Computed values

crystal; symmetry; system; method; Bader atomic charge of lanthanum in the transition-state configuration [e]; La magnetic moment at the saddle point [μ_B]; defect relaxation volume in the saddle-point configuration [Å3]; shortest La-Ti interatomic distance at the saddle point [Å]; shortest La-Si interatomic distance at the saddle point [Å]
TiSi2; Fddd, orthorhombic; vacancy-mediated La diffusion, substitutional on the Si site, paired with V_Si, lattice parameters a < b < c; r²SCAN; 0.57; 0.0; 17.3; 2.63; 2.83